compound & space group & system & functional & ionisation energy [eV] \\
\hline
InCdBr$_3$ & Pnma & (001) surface plane & r²SCAN+rVV10 & 5.78 \\